Calculated properties

Q: What does DFT (r2SCAN) give for Ti3N4 (trititanium tetranitride) (P-3m1)?
A: The density is 4.97 g/cm³, the cohesive energy is 6.25 eV/atom and the states at Fermi level is 0.31 per eV per atom.

Q: What does DFT (r2SCAN) give for La3SbS6 (P63)?
A: The density is 4.36 g/cm³, the energy above competing phases is 33 meV/atom and the cohesive energy is 5.13 eV/atom.

Q: What does DFT (r2SCAN) give for AlZr3 (Pm-3n)?
A: The density is 5.86 g/cm³, the cohesive energy is 5.42 eV/atom and the states at Fermi level is 0.918 per eV per atom.
When AlZr3 (Pm-3m) is measured, the density is 5.971 g/cm³ (X-ray density).

Task: estimate the DFT (r2SCAN) result for antiperovskite Ca3SbN.
Answer: density 3.73 g/cm³, energy above competing phases -130 meV/atom and cohesive energy 4.02 eV/atom

Q: What does DFT (r2SCAN) give for ScTlSiS4 (C2/m)?
A: The density is 3.80 g/cm³, the energy above competing phases is 19 meV/atom and the cohesive energy is 4.47 eV/atom.

Task: estimate the DFT (r2SCAN) result for Os4Mn5La7O24 (P1).
Answer: density 7.90 g/cm³, energy above competing phases 135 meV/atom and cohesive energy 6.11 eV/atom

Task: estimate the DFT (r2SCAN) result for RbScZr2O6 (P-31m).
Answer: density 3.69 g/cm³, energy above competing phases 75 meV/atom and cohesive energy 6.71 eV/atom

Task: estimate the DFT (r2SCAN) result for Pt8Sb (I4/mmm).
Answer: density 19.66 g/cm³, cohesive energy 5.42 eV/atom and states at Fermi level 1.028 per eV per atom